Simulation summary

Within r²SCAN+D3(BJ), cinnabar-type HgO is found to have a unit-cell parameter a of 3.588 Å and a cell parameter along the c axis of 8.760 Å. In the lab, it shows a = 3.577, c = 8.681 Å (trigonal).